Calculated properties

| Crystal | Symmetry | Case | Theory | Remark | Result |
|---|---|---|---|---|---|
| hydrolysis of Ge(OH)3–SiH3 (a cluster mimicking SiGe) at the Ge–Si bond promoted by H3PO4(aq) | - | 3 extra explicit H2O, [etchant] = 1 M, associative alternative to the lowest pathway found | PBE0-D3(BJ)/SMD//B3LYP-D4 | this method missed its lab check; ωB97M-V's barriers for Ge and SiGe are far above those from measured etch rates | Gibbs energy barrier at 25 °C (largest rise from the reactants or any minimum reached first) 168.9 kJ/mol |
| cubic rhodium aluminide (RhAl) | Pm-3m, cubic | vacancy-assisted Ni migration, substituting for Al, as a complex with a vacant Al site | DFT-r2SCAN | - | Bader charge of Ni (in the lowest state) 0.14 e; magnetic moment of Ni (in the lowest state) 0.84 μB; relaxation volume (in the lowest state) -7.9 Å³; shortest Ni-Rh distance (in the lowest state) 2.59 Å; shortest Ni-Al distance (in the lowest state) 2.92 Å |
| 4H-silicon carbide | - | (Ga_Si + C_i) complex, 4H polytype, charge 0, spin 1/2, on the quasi-cubic site of Si, about Cs symmetry, nucleus: C with 4 Si at 1.88 to 1.91 Å, 2.72 Å from the atom with the most spin, mean of 2 alike | DD-PBE0 on HSE06 geometries | - | isotropic ¹³C hyperfine coupling a 47.4 MHz; axial ¹³C hyperfine coupling b (A∥ = a + 2b) 4.39 MHz; net spin on the atom (in its Voronoi cell) 0.046 electrons |
| gaseous NiCpF | - | name: (cyclopentadienyl)fluoronickel | binary-encounter-Bethe (BEB) theory on G0W0 levels//ωB97X-D3(BJ) | not checked against measurements | total electron-impact ionization cross section at 70 eV 15.0 Å²; total electron-impact ionization cross section at 100 eV 15.3 Å²; total electron-impact ionization cross section at 200 eV 13.2 Å²; total electron-impact ionization cross section at 500 eV 8.47 Å²; total electron-impact ionization cross section at 1000 eV 5.35 Å² |
| alpha-alumina | R-3c, rhombohedral | (Ca_Al + Y_Al) complex, charge 0, spin 1/2, about C1 symmetry, nucleus: O with 3 Al at 1.87 to 1.98 Å and 1 Ca at 2.47 Å, with the most spin | r2SCAN on HSE06 geometries | - | quadrupole coupling eQVzz/h of ¹⁷O -8.23 MHz; net spin on the atom (in its Voronoi cell) 0.541 electrons |
| monoclinic HfO2 | P21/c | Al on Hf's site next to interstitial Cu, charge +1, spin 1/2, about C1 symmetry, nucleus: O with 1 Al at 1.92 Å, 1 Cu at 1.95 Å and 2 Hf at 2.17 to 2.22 Å, 1.95 Å from the atom with the most spin | r2SCAN on HSE06 geometries | in a test radical the isotropic part was over 25% off the all-electron value | isotropic ¹⁷O hyperfine coupling a -44.5 MHz; axial ¹⁷O hyperfine coupling b (A∥ = a + 2b) -17.4 MHz |
| N atom migration along the coincidence-matched Cu(111)/TiN(111) heterointerface with Ti-terminated TiN | - | surface cell ratio 4:3, misorientation 30°, ε1 = -2.4% and ε2 = -2.4% in TiN | DFT-r2SCAN | this method missed its lab check; an idealized interface | activation energy including any defect formation (along [-101]) 0.84 eV; activation energy including any defect formation (along [1-21]) 0.84 eV; activation energy in the easiest direction minus the bulk's -0.24 eV; activation energy in the easiest direction minus the bulk's, plus the segregation energy -3.36 eV |
| amorphous In-Ga-Zn oxide (In:Ga:Zn = 10:1:1) | - | hydroxyl's H at interstitial H (charge +1) | DFT-r2SCAN | such values missed their lab check, which had only other elements; a learned potential made the glass; some sites aren't minima in HSE06; some sites include a lasting rearrangement of the glass | size of the quadrupole coupling C_Q of ²H (mean over 28 sites) 0.238 MHz; size of the quadrupole coupling C_Q of ²H (lowest of 28 sites) 0.113 MHz; size of the quadrupole coupling C_Q of ²H (highest of 28 sites) 0.300 MHz; scatter (1σ) of the size of the quadrupole coupling C_Q of ²H (over 28 sites) 0.050 MHz; size of the quadrupole coupling C_Q of ²H (mean over the 6 sites where its O is bonded to 2 In) 0.265 MHz; size of the quadrupole coupling C_Q of ²H (mean over the 7 sites where its O is bonded to 2 In and 1 Zn) 0.234 MHz |
| B4 zinc oxide | - | (Ag_Zn + N_O) complex, charge -1, spin 1/2, about C3v symmetry, nucleus: O with 4 Zn at 1.95 to 1.99 Å, 3.29 Å from the atom with the most spin, mean of 6 alike | DFT-HSE06 | - | principal ¹⁷O hyperfine value (smallest in size) 1.31 MHz; principal ¹⁷O hyperfine value (middle in size) 1.77 MHz; principal ¹⁷O hyperfine value (largest in size) 1.92 MHz; core-polarization part of the isotropic ¹⁷O hyperfine coupling -0.08 MHz |
| distorted cubic TaN(100) without adsorbates | - | F atom (bonded to C; F-C 1.42 Å; one of 3 alike) of intact adsorbed hexafluorobutadiene, surface coverage 0.65 nm⁻² | r2SCAN ΔSCF on r2SCAN+rVV10 geometries | not checked against measurements; the thin slab distorts; the surface is metastable, as it has a lower form; the slab is probably too thin, so it may be 0.4 eV off; at best metastable, as a reacted form is lower | core-level F 1s binding-energy shift (relative to F bonded to C in gaseous C4F6, F-C 1.31 Å, after adding the adsorbate-free surface's work function) -5.08 eV; initial-state part of the F 1s shift (relative to F bonded to C in gaseous C4F6, F-C 1.31 Å, after adding the adsorbate-free surface's work function) -2.40 eV; final-state (screening) part of the F 1s shift (relative to F bonded to C in gaseous C4F6, F-C 1.31 Å, after adding the adsorbate-free surface's work function) -2.68 eV |
| [Zr(C5H7O2)(OH)3(H2O)](aq) + C5H8O2 ⇌ [Zr(C5H7O2)2(OH)2](aq) + 2 H2O | - | ligand, in any protonation state: acetylacetonate | r2SCAN-D4/SMD//B3LYP-D4 with no outer waters | not checked against measurements, and ωB97M-V/SMD's mean absolute error on binding constants is 9.3 log units | log10 of the equilibrium constant at 25 °C 7.5 |
| Nb monomer on bare GaN(10-10) | - | without surface reaction | HSE06+D3(BJ)//r2SCAN+rVV10 | the same calculation in r2SCAN+rVV10 missed its lab check; the intact adatom is only metastable | binding energy against the free atom (positive if bound) 4.67 eV |